Compound & Case & Theory & Remark & Adsorption energy E$_{ads}$ (negative = exothermic) [eV] \\
\hline
Ir(acac)3 adsorbed on hydroxylated α-Al2O3(0001), with 15.3 bridging OH per nm² & coverage 0.73 per nm², intact & RPBE-D3//r2SCAN+rVV10 & not checked against measurements & -0.99 \\